First-principles data

Task: estimate the PBE+D4 result for KNaF2 in R-3m.
Answer: volume per atom 16.1 Å^3/atom

Task: estimate the PBE+U result for CdMn2P2O10 in Fddd.
Answer: volume per atom 11.4 Å^3/atom